Within rev-vdW-DF2, CH3N(C)CH adsorbed on Ru(0001) is found to have a smallest bond length between C of the adsorbate and Ru of the surface of 1.98 Å, a smallest bond length between N of the adsorbate and Ru of the surface of 2.19 Å, a longest C–N bond in the adsorbed species of 1.47 Å and a d(C–H) in the adsorbate of 1.10 Å.